## SiO adsorbed on the Si-terminated (101̄1) surface of hexagonal MoSi₂
rev-vdW-DF2 results
minimum adsorbate–surface O–Si distance: 1.73 angstrom
minimum adsorbate–surface O–Mo distance: 2.25 angstrom
shortest bond from adsorbate Si to surface Si: 2.57 angstrom
minimum adsorbate–surface Si–Mo distance: 2.81 angstrom
O–Si bond distance in the adsorbate: 1.77 angstrom

## the reaction N2H4* → NH2NH* + H* on Ru(0001) precovered with 1.9 (Cp) per nm², 1.59 nm² cell
rev-vdW-DF2 results
remark: this method missed its lab check on clean surfaces' barriers; any barrier to entering the layer is left out
ETS relative to the gas-phase reactant: -0.46 eV

## gaseous furan
ωB97M-V//ωB97X-D3(BJ) results
IE_v: 8.93 eV
IE_ad: 8.70 eV

## removal of one fluorine atom from an isolated NbF₅ molecule to leave NbF₄
CCSD(T)//ωB97X-D3(BJ) results
remark: not checked against measurements
bond cleavage energy at 0 K: 5.32 eV

## InGaZnO₄ (P2/m), hafnium–vacancy defect pair (HfIn–VIn), Ga and Zn ordered in rows, charge -1, spin 1/2, on the In site with 6 O at a mean 2.19 Å and the In site with 6 O at a mean 2.19 Å, about C1 symmetry, nucleus: In with 6 O at 2.13 to 2.21 Å, 5.06 Å from the atom with the most spin
DD-PBE0 on HSE06 geometries results
Voronoi spin population of the atom: 0.000 electrons

## amorphous phase of Ta₇₅Si₂₅, ISPIN = 1
PBEsol on rescaled r2SCAN cells results
remark: not checked against measurements; a learned potential made the glass
density: 14.13 g/cm³

## H⁻ formation from gaseous BH₂(AsH₃) by electron-induced ion-pair dissociation, leaving a rearranged BH(AsH₃)⁺ fragment
PBE0-D3(BJ)//ωB97X-D3(BJ) results
remark: not checked against measurements; the neutral has a lower form
thermochemical onset at 0 K: 9.97 eV

## aqueous conversion of [MoO2F2(OH)2]³⁻ (distorted octahedral, doublet) to [MoO3F2]³⁻ (trigonal bipyramidal, doublet), balanced with H2O(l)
PBE0-D3(BJ)/SMD//B3LYP-D4 with no outer waters results
remark: not checked against measurements
standard Gibbs energy change (ΔG°, 25 °C): 16.7 kJ mol⁻¹

## Al(C₂H₅)Cl₂ adsorbed on Al₃Sc(111) exposing both Al and Sc atoms
rev-vdW-DF2 results
shortest bond from adsorbate Al to surface Al: 2.62 angstrom
minimum adsorbate–surface Al–Sc distance: 3.16 angstrom
minimum adsorbate–surface Cl–Sc distance: 2.66 angstrom
minimum adsorbate–surface Cl–Al distance: 2.82 angstrom
Al–C bond distance in the adsorbate: 1.98 angstrom
r(C–C) within the adsorbate: 1.53 angstrom

## SiHF₂-H + HO₂⁻ reaction (Si–H oxidation in water), explicit solvation by 3 extra waters, 1 molar etchant, oxidation in more than one elementary step
ωB97M-V/SMD//B3LYP-D4 results
remark: this method missed its lab check; in ωB97M-V/SMD it lies below a neighboring minimum, so is no barrier from that side
Gibbs energy ΔG at 25 °C of transition state 2 (2 hydrogen transfers) referenced to infinitely separated reactants: 4.5 kJ mol⁻¹

## bimolecular gas-phase addition step N₂H₄ + WO₂Cl₂ → WO(NH₂NH)(OH)Cl₂
ωB97M-V//ωB97X-D3(BJ) results
Eckart transmission coefficient for the highest-energy transition state at 100 °C: 5.7
Eckart transmission coefficient for the highest-energy transition state at 200 °C: 2.8
Eckart transmission coefficient for the highest-energy transition state at 300 °C: 2
Eckart transmission coefficient for the highest-energy transition state at 400 °C: 1.6

## dissociation of adsorbed CH₃CO into adsorbed CH₂CO and H on Ni(111)
RPBE//rev-vdW-DF2 results
activation barrier relative to the adsorbed reactant: 0.96 eV

## anatase TiO2 with 1 Si for Ti in 8 formula units, stress-free, space group P-42m
r2SCAN+rVV10 results
remark: not checked against measurements
mean bond distance around Ti: 1.940 angstrom
shortest Ti–ligand distance: 1.915 angstrom
effective co-ordination number of titanium: 5.9
max. Ti displacement from ideal site: 0.07 angstrom
mean bond distance around Si: 1.801 angstrom
shortest Si–ligand distance: 1.775 angstrom

## Cu solute at the Rh(111)∥bcc-Ta(110) CSL interface, 1 solute per 0.75 nm², 6:5 surface unit cell match, twist angle 19.5°, Ta strain -0.4% and -2.4%
PBEsol results
remark: the same calculation in r2SCAN missed its lab check; an idealized interface, with no sites tried inside the Ta; the conductor would break within itself first
Rice-Wang change in work of separation per solute atom, solute on the Ta fracture surface (negative if embrittling): -0.12 eV

## SiO2 on Si0.75Ge0.25(110) strained to Si, O atom (bonded to 1 H at 0.99 Å and 2 Si at 1.74 to 1.88 Å; bonded to the added H; 1.1 Å into the amorphous SiO2 from the interface) at interstitial H (charge +1; 1.3 Å into the amorphous SiO2 from the interface) in a stack
PBEsol ΔSCF on HSE06 geometries results
remark: atoms' shifts narrowly missed their lab check; one small model of the interface
O 1s XPS peak shift toward higher binding energy from the average position inside the amorphous SiO₂ before the defect is introduced: 1.77 eV
O 1s ΔBE (initial-state part, ref. mean BE inside a-SiO₂ without the defect): 2.76 eV
screening contribution to the O 1s binding-energy shift with respect to the average inside the a-SiO₂ without the defect: -0.99 eV

## gas-phase abstraction Cu(iPr-amd) + H → Cu(CH3CH(CH3)NC(CH3)NC(CH3)CH3) + H2, iPr-amd: N,N'-diisopropylacetamidinate
PBE0-D3(BJ)//ωB97X-D3(BJ) results
remark: the same calculation in ωB97M-V missed its lab check on transition metals' reaction enthalpies
enthalpy of reaction at 298 K: -98.8 kJ mol⁻¹

## amorphous In-Ga-Zn oxide (In:Ga:Zn = 3:1:1), In atom (bonded to 5 O; to 6 O without the defect; 2.64 Å from the defect) at an O vacancy (charge 0; the missing O was bonded to 3 In and 1 Ga; nearest metals In at 2.1 Å, In at 2.1 Å, Ga at 2.2 Å, In at 2.4 Å and In at 2.6 Å)
r2SCAN results
remark: such values missed their lab check, which had only other elements; a learned potential made the glass; it may ionize in a larger cell
¹¹⁵In quadrupole coupling C_Q (eQV_zz/h): -142 MHz
asymmetry parameter η of the electric field gradient tensor: 0.82

## gaseous BMe3(NH2Me)
PBE0-D3(BJ) results
interatomic distance between the central boron atom and the carbon atom of the ligand: 1.616 angstrom
interatomic distance between the central boron atom and the nitrogen atom of the ligand: 1.669 angstrom
central B atomic charge from intrinsic atomic orbitals: 0.20 e
QTAIM charge on the central B: 1.96 e

## *CHCCHCHCC + *O → *CCCHCHCC + *OH on Mo(111)
rev-vdW-DF2 results
remark: not checked against measurements
reaction energy at infinite separation of the adsorbed species: 0.40 eV

## electron-impact ion-pair formation from gas-phase RuH₂(CO) producing RuH₂⁻ and CO⁺
ωB97M-V//ωB97X-D3(BJ) results
remark: not checked against measurements
thermochemical onset at 0 K: 15.35 eV

## wurtzite GaN (P63mc), interstitial Ir, in its lowest form at each charge
HSE06 results
remark: not checked against measurements
lowest principal value of the defect elastic dipole, q = +3, Fermi energy at the valence-band maximum (expansion positive): 10.1 eV
middle of the three eigenvalues of the elastic dipole P, charge state q = +3, Fermi level pinned at the VBM, P > 0 for expansion: 25.5 eV
P_max(q = +3, EF = E_VBM), largest eigenvalue of the elastic dipole tensor (positive = expansion): 25.5 eV

## gas-phase reaction Mo(PF3)4 → Mo(PF3)3 + PF3
r2SCAN-D4//PBE0-D3(BJ) results
remark: this method missed its lab check
BDE_298: 150.9 kJ mol⁻¹

## near-interface Si dangling bond with three C back-bonds at SiO₂/4H-SiC(11̄00), 0.2 Å into the 4H-SiC from interface 1, total charge 0, reaction: Si• + H2 → Si-H + H
r2SCAN results
remark: one path at one site in one model; the same calculation in HSE06 missed its lab check
EIS relative to neutral DB + H₂(g): -0.02 eV
ΔE of reaction, isolated reactants to isolated products: 0.78 eV

## gas-phase dissociation of the loosely bound SnCl₂(AsH₃)⁻ complex into SnCl₂⁻ and AsH₃
ωB97M-V//ωB97X-D3(BJ) results
remark: not checked against measurements
dissociation energy D_0: 0.15 eV

## NbS (P6̄m2)
PBEsol results
remark: not checked against measurements
(ħω_p,a)²: 31.7 eV²
c-axis Drude plasma energy squared: 53.6 eV²

## amorphous SiO₂ with 4.1 OH/nm², reaction O-H* + HfCp(NMe2)3 → O-Hf(C5H5)(NMe2)2* + HNMe2 (HfCp(NMe2)3 = (cyclopentadienyl)tris(dimethylamido)hafnium) at a full inhibitor layer of trimethoxy(phenyl)silane (bound by SiPh(OMe)3 + H* → SiC8H11O2* + CH4O; 2.1 per nm²), 1.45 nm² surface unit cell
optB88-vdW//r2SCAN+rVV10 results
remark: not checked against measurements; an unconfirmed saddle; one patch of a glass that a learned potential made; the slab has a lower form
apparent activation energy relative to the separated reactants: -0.06 eV
Ea from the adsorbed state: 0.95 eV
shift of the transition-state energy by the inhibitor, inhibited less uninhibited surface, each at its best site: 1.84 eV

## InAs (F4̄3m), coherent twin boundary on (111), rotation twin, 2% biaxial tensile strain in the plane, repeat distance 35 Å
HSE06 on r2SCAN geometries results
remark: not checked against measurements; the cell has little or no gap
computed band gap reduction: 0.045 eV
VBM shift relative to the perfect crystal: 0.042 eV
ΔEc relative to the perfect crystal (positive = higher in energy): -0.003 eV
computed band gap of the perfect crystal: 0.157 eV

## amorphous 2:1:1 indium-gallium-zinc oxide, O atom (bonded to 1 In, 2 Ga and 1 Zn; to 1 In, 1 Ga and 1 Zn without the defect; 1.74 Å from the defect) at an O vacancy holding one H (charge +1; as H on metal; the missing O was bonded to 1 In, 1 Ga and 2 Zn; nearest metals In at 1.9 Å, Zn at 2.0 Å, Zn at 2.1 Å, Ga at 2.2 Å and Ga at 3.6 Å)
LAK on r2SCAN geometries results
remark: such values missed their lab check; a learned potential made the glass
¹⁷O QCC (C_Q): -1.75 MHz

## CoSi(100), Co/Si-terminated: C₂H₂* → 2 CH*
optB88-vdW//rev-vdW-DF2 results
remark: not checked against measurements
reaction energy at infinite separation of the adsorbed species: 0.03 eV

## the aqueous cleavage of the Si-N bond of Si(NHSiH3)F2-NHSiH3 (a cluster model of silicon nitride) by water (helped by H3PO4), 3 further explicit waters, etchant at 1 mol/L, associative path
ωB97M-V/SMD//B3LYP-D4 results
remark: this method missed its lab check
electronic energy of the adduct (third intermediate) referenced to the infinitely separated reactants: -69.8 kJ mol⁻¹
electronic energy of the fourth transition state relative to the separated reactants (Si-O forms): -49.3 kJ/mol
E_rel of intermediate 4 (adduct, electronic energy, zero at isolated reactants): -111.5 kJ mol⁻¹
electronic energy of the fifth transition state relative to the separated reactants (H transfer): -103.1 kJ/mol
electronic energy of the fifth intermediate (adduct) relative to the separated reactants: -126.5 kJ mol⁻¹
electronic energy of the sixth transition state relative to the separated reactants (Si-O breaks and 3 H transfers): -60.5 kJ/mol

## amorphous In-Ga-Zn oxide (In:Ga:Zn = 2:1:2), O atom (bonded to 2 Ga and 1 Zn at 1.82 to 1.99 Å), defect-free, quenched sample 1
HSE06 on r2SCAN geometries results
remark: such values missed their lab check; a learned potential made the glass
¹⁷O QCC (C_Q): 4.62 MHz

## otherwise H-covered 4H-SiC(0001), reaction SiH2Cl2(g) → SiH2Cl* + Cl* (dissociative adsorption) at two neighbouring top atoms (bare Si and bare Si), 0.98 nm² cell
transition-state theory on HSE06-D3(BJ)//r2SCAN+rVV10 results
remark: r2SCAN+rVV10 missed its lab check on barriers; a spin crossing wasn't calculated; its electronic state is in doubt
log₁₀ of the rate of crossing the barrier from the gas, per free site, in s⁻¹, at p = 1 Torr and T = 1100 °C: 3.2
log₁₀ of the rate of crossing the barrier from the gas, per free site, in s⁻¹, at p = 1 Torr and T = 1350 °C: 3.1
log₁₀ of the rate of crossing the barrier from the gas, per free site, in s⁻¹, at p = 1 Torr and T = 1600 °C: 3.1
log10 of the rate constant in s⁻¹ from the adsorbed state at 1100 °C: 11.8
log10 of the rate constant in s⁻¹ from the adsorbed state at 1350 °C: 11.8